Calculated properties

1. ordered RuGe₀.₂₅Si₀.₇₅ (space group R3): PET-OMat-S (machine-learned potential) (remark: without LO-TO splitting) highest zone-center phonon frequency 420 cm⁻¹